First-principles data

- Ca2ScPt7Ge3 in I-4m2: r2SCAN scandium 3d occupation number per atom 1.8, Sc 3d-band center vs. EF (occupied states) -3.13 eV, platinum 5d occupation number per atom 9.1, Pt 5d-band center vs. EF (occupied states) -3.58 eV, germanium 4s occupation number per atom 1.5, Ge 4s-band center vs. EF (occupied states) -9.42 eV
- triclinic Cr2BaAsO10 in P-1: r2SCAN with spin–orbit coupling magnitude of the valence-band spin splitting 0.00 meV, linear-in-k valence-band spin-splitting parameter 0.00 eV Å, CB spin splitting 0.00 meV, conduction-band spin-splitting coefficient α 0.00 eV Å
- tetragonal ordered SrAu2Sn0.5Si1.5 in P-4m2: r2SCAN total DOS at the Fermi energy calculated with SOC 0.35 per eV per atom
- cubic Ga12PdTb4 in Im-3m: r2SCAN unscreened free-electron (Drude) plasma energy 3.67 eV, lowest plasmon frequency 14.38 eV, plasmonic FOM (−Re ε/Im ε) at 633 nm 0.13, αs (opaque sample) 33 %, luminous transmittance T_lum for a 10 nm thin film 15 %, mean imaginary part of the interband dielectric function from 800 to 2500 nm 59
- La3P2S in P-3m1: r2SCAN+rVV10 (remark: metallic, and in good metals electrons carry most of the heat) charge-carrier thermal conductivity LσT at 300 K calculated with r²SCAN 33 W/m·K, B/G 1.70, longitudinal wave speed cL 5.22 km/s, shear sound velocity 3.00 km/s, average acoustic velocity 3.33 km/s, Debye temperature θD 331 K, minimum phonon thermal conductivity 0.70 W/m·K
- K2Y2ZrS6 in C2/m: r2SCAN+rVV10 electron effective mass m* 0.79 mₑ
- orthorhombic Sn2InMg2 in Cmmm: r2SCAN tin 5p occupation number per atom 3.2, Sn 5p-band center vs. EF (occupied states) -2.83 eV
- monoclinic Nb4Y5La7O28 in Pm: r2SCAN r2SCAN gap without SOC 3.45 eV
- NaPtF5 in C2/c: r2SCAN energy spacing of the two uppermost valence bands 0.00 eV
- orthorhombic Sn4IrRuMg2 in Amm2: r2SCAN formation energy per atom -0.3 eV atom⁻¹
- monoclinic MnKRbBr4 in P2_1/m: r2SCAN+U+rVV10 electron effective mass m* 0.45 mₑ
- cubic SnAuRhNi in F-43m: r2SCAN reflectivity (450 nm) 46 %, reflectivity (550 nm) 48 %, reflectivity (633 nm) 48 %, reflectivity (650 nm) 48 %